Simulation summary

* rhombohedral LiCuH<sub>2</sub> [R-3m]: r²SCAN calculated minimum direct band gap 0.86 eV
* 2H-WS<sub>2</sub> [P6<sub>3</sub>/mmc]: HSE06 calculated minimum direct band gap 2.28 eV; vs lab value: smallest direct gap = 2.0 eV (300 K, A exciton transition energy, exciton binding not added)